DFT results

the gas-phase protolysis SiH2Cl2 + CH3CH(CH3)OH → SiHCl2OCH(CH3)2 + H2 was studied in transition-state theory with Eckart tunneling on r2SCAN-D4//ωB97X-D3(BJ) (remark: the same calculation in ωB97M-V missed its lab check on rates), where its decadic logarithm of the reaction rate constant in cm³ per molecule per second at 100 °C in the high-pressure limit equals -27.6, its decadic logarithm of the reaction rate constant in cm³ per molecule per second at 200 °C in the high-pressure limit equals -25.1, its decadic logarithm of the reaction rate constant in cm³ per molecule per second at 300 °C in the high-pressure limit equals -23.4 and its decadic logarithm of the reaction rate constant in cm³ per molecule per second at 400 °C in the high-pressure limit equals -22.2.
Within CCSD(T)//ωB97X-D3(BJ), gaseous CBr (name: bromomethylidyne radical) (remark: not checked against measurements) is found to have a VIE of 8.77 eV, an EA_v of 1.13 eV, an electron affinity E(optimized neutral) − E(optimized anion) of 1.45 eV and an anion VDE of 1.78 eV.
Mo(CH3C(O)CC(CH3)O)(acac)2 adsorbed on Mo(110) (acac: acetylacetonate) was studied in r2SCAN+rVV10//rev-vdW-DF2 (remark: the same calculation in rev-vdW-DF2 missed its lab check; some starts fell apart, so it may be short-lived), where its formation energy relative to Mo(s), CH₄(g), H₂O(g) and H₂(g) equals 10.49 eV.
Within LC-ωPBE-D3(BJ)/SMD//B3LYP-D4, Si–N bond cleavage by aqueous OH⁻ in the silicon nitride cluster model Si(NH₂)F₂-NHSiH₃ (explicit solvation by 3 further H2O, 1 mol dm⁻³ etchant, by an associative mechanism) (remark: this method missed its lab check) is found to have a ΔG of the reactant complex vs. separated reactants (25 °C) of 35.2 kJ/mol, a ΔG‡(TS1) vs. separated reactants (Si–O formation + H transfer, 25 °C) of 50.4 kJ/mol, a ΔG(INT1, adduct) at 25 °C relative to separated reactants of -38.2 kJ/mol, a G(TS2) − G(separated reactants) for H transfer at 25 °C of 7.8 kJ/mol, a G(INT2, adduct) − G(separated reactants) at 25 °C of 8.5 kJ/mol and a ΔG(TS3, Si–N cleavage + H transfer) vs. separated reactants at 25 °C of 10.5 kJ/mol.
Within optB88-vdW//PBE0-D3(BJ), the gas-phase reaction Al(C2H5)2(dmap) → Al(CH3N(CH2)CH2CH(CH3)O)(C2H5) + C2H6 (dmap: 1-dimethylamino-2-propoxide) (remark: not checked against measurements) is found to have a ΔH_rxn at 298 K of 90.1 kJ/mol.
Within r2SCAN+rVV10, Ti-alloyed polar Pca2₁ Hf₀.₅Zr₀.₅O₂ with Ti on 6.25% of cation sites (epitaxially strained to the (111) plane of the polar phase at -1% biaxial strain, in its own lowest-energy orientation, single Hf₁₅Zr₁₅Ti₂O₆₄ SQS) is found to have a cell volume divided by the number of cation sites of 32.80 Å3 and an in-plane film stress, averaged over the two in-plane directions (tensile > 0) of -4.1 GPa.
Within LAK + Boltzmann transport with a constant mean free path, tetragonal Hf₃Ge₂ [No. 127] (geometry optimized at the r²SCAN level) (remark: the same calculation in r2SCAN missed its lab check) is found to have a single-band carrier concentration at 295 K from the absolute value of the mean RH of 4.16 ×10²² cm⁻³ and a μH/λ at 295 K (mean free path λ in nm) of 0.916 cm2/V·s.
Within rev-vdW-DF2 with HSE06 band edges, Ca on Ti's site in anatase TiO2 [I41/amd] (with the pure elements as reservoirs) (remark: not checked against measurements) is found to have a formation energy (EF = Eg/2) of 4.18 eV and a most stable charge state with the Fermi level at midgap of -2 e.
Within rev-vdW-DF2//r2SCAN+rVV10, the reaction Ru(EtCp)2 → C14H17Ru* + H* (by C-H scission, on the surface's metal atoms; Ru(EtCp)2 = bis(ethylcyclopentadienyl)ruthenium) at a full inhibitor layer of bis(dimethylamino)dimethylsilane (bound by SiMe2(NMe2)2 → SiC4H12N* + C2H6N*; 1.1 per nm²) on clean (100)-oriented TiN surface (simulation cell cross-section 1.78 nm²) (remark: not checked against measurements; from a constrained structure, not a true saddle) is found to have a ΔETS (vs. separated reactants) of 1.08 eV, a reaction barrier from the adsorbed state of 1.73 eV and a transition-state energy difference between the inhibited and uninhibited surfaces (inhibited − uninhibited, each at its best site) of 0.60 eV.
Within LAK on r2SCAN geometries, an O atom (bonded to 2 In and 2 Zn; 3.96 Å from the defect) at an O vacancy (charge 0; the missing O was bonded to 1 In, 2 Ga and 1 Zn; nearest metals Ga at 1.6 Å, In at 1.7 Å, Ga at 2.5 Å, Zn at 2.6 Å and In at 3.8 Å) in amorphous multicomponent oxide with In, Ga and Zn cations in a mole ratio of 1:2:1 (remark: such values missed their lab check; a learned potential made the glass) is found to have a ¹⁷O NMR quadrupolar coupling parameter C_Q of -1.97 MHz.
Within HSE06-D3(BJ)//r2SCAN+rVV10, the reaction Cu* + 2 Cl* + 2 CO(g) → Cu vacancy + CuCl2(CO)2(g) at a top Cu atom (originally bonded to 4 Cl) on CuCl₂(001) (1.67 nm^2 surface supercell) (remark: not checked against measurements; a lower magnetic state may exist; its electronic state is in doubt) is found to have a ΔE_rxn per atom removed (overall reaction) of 2.74 eV.
Within PBE0-D3(BJ)//ωB97X-D3(BJ), the gas-phase dissociative ionization e⁻ + SiMe3(dmae) → SiMe2(dmae)⁺ + CH3 + 2 e⁻ (dmae: 2-dimethylaminoethoxo) (remark: not checked against measurements) is found to have a 0 K thermochemical limit for the reaction of 7.66 eV.